KNaSb2O6 (R-3) / mBJ / calculated Eg^dir − Eg (mBJ) 0.12 eV